Simulation summary

Formula; Space group; Case; Method; Remark; Result
In5Ga3Te2Se6; P1; Bi substituting for Se (site 3 of 6), 1 in 12; r²SCAN+D4; doubtful; "net spin moment of the cell 0.333 μB; largest spin moment on one atom 0.086 μB"
Ga6Pt4La; P-6m2; -; PBEsol; -; bulk modulus 146 GPa
InSiTe3; P-31m; Al_{Te} defect, 1 in 18; LDA; doubtful: it includes the strain energy of another functional's geometry; substitution energy 1.50 eV
diindium selenide (In2Se); Cmcm; -; HSE06; doubtful: it includes the strain energy of another functional's geometry; formation energy -0.34 eV per atom